G0W0@r2SCAN gives ScSbTe (space group P4/nmm, No. 129) an inelastic mean free path of electrons at 5 eV from one-shot GW of 1.6 nm. G0W0@r2SCAN gives Ga2CN (space group P-4m2, No. 115) an inelastic mean free path of electrons at 5 eV from one-shot GW of 4.4 nm, a G0W0 hole lifetime at 2 eV of 2.7 fs and a G0W0 hole inelastic mean free path at 2 eV of 1.5 nm.